First-principles data

r2SCAN run on WSe2–30% WS2 solid solution with 10^20.62 cm⁻³ Nb doping, grown at 820 °C (anion share 0.7) finished: decimal logarithm of the hole number density per cubic centimetre = 20.62, acceptor level EA = 0.0905 eV, dopant supersaturation = -0.116 eV
r2SCAN+rVV10 run on Os2TlP2 (I4/mmm) finished: formation energy = -0.1 eV/atom
r²SCAN run on Ba3Al2SiO8 (P3m1) finished: density = 5.33 g/cc, signed distance to the hull of all other phases (positive above) = 117 meV atom⁻¹, cohesion energy = 6.08 eV/atom
r2SCAN+U run on NaNi2MnO6 (R3) finished: density = 5.00 g/cc, signed distance to the hull of all other phases (positive above) = 150 meV atom⁻¹, total density of states (TDOS) at EF = 0.42 per eV per atom